First-principles data

When the neutral Ir_Y defect in YScIrNi (F-43m) (32-atom host supercell) is calculated with HSE, the density of states within about 0.4 eV of the Fermi level is 0.451 states/eV per atom.

When the Se_O defect in η-carbide-type Ti3Cu3O (1 of 4 replaced) is calculated with r²SCAN, the density of states within about 0.4 eV of the Fermi level is 0.882 states/eV per atom.

When Ti12Al3CdP2 (P-6) is calculated with r²SCAN, the density of states within about 0.4 eV of the Fermi level is 0.912 states/eV per atom and the energy of mixing from Ti6Cd2P and Ti6Al2P in the P-62m structure is 4.667 meV/atom.

When Hf substituting for Zr (site 2 of 2) in D024 ZrPt3 (P63/mmc) (1 in 8) is calculated with WC, the density of states within about 0.4 eV of the Fermi level is 0.207 states/eV per atom.

We ran LDA on Ta8CrCo15 (R-3m) and found that its density of states within about 0.4 eV of the Fermi level is 1.378 states/eV per atom.

We ran N12 on Y8Au4MgInGa2 (P2/m) and found that its density of states within about 0.4 eV of the Fermi level is 0.830 states/eV per atom.

We ran GGA-PBEsol on HfMoFe4 (F-43m) and found that its density of states within about 0.4 eV of the Fermi level is 1.398 states/eV per atom, its spin polarisation near the Fermi level is -2.01 % and its largest spin moment on one atom is 1.171 μB.

We ran HSEsol on the neutral v_Au defect (site 2 of 2) in MgAu6Ag (P-6m2) (24-atom host supercell) and found that its density of states within about 0.4 eV of the Fermi level is 0.232 states/eV per atom.

We ran GGA-PBEsol on the Zn_Co defect in Zr3Co4Ge4 (C2/m) (1 of 12 replaced) (remark: doubtful: it relaxed to a cell whose proportions differ from the given one's by over 8%) and found that its density of states within about 0.4 eV of the Fermi level is 0.666 states/eV per atom.

When the Bi_Ge defect in Sc2Ge (P4/nmm) (1 of 8 replaced) is calculated with WC, the density of states within about 0.4 eV of the Fermi level is 0.909 states/eV per atom.

We ran HSE on the neutral v_Pd defect (site 4 of 6) in Pd9GaSn2 (I4mm) (24-atom host supercell) and found that its density of states within about 0.4 eV of the Fermi level is 0.283 states/eV per atom.

When Al substituting for Zn in LaPdCuZn (R3m) (1 in 8) is calculated with HSE, the density of states within about 0.4 eV of the Fermi level is 0.497 states/eV per atom.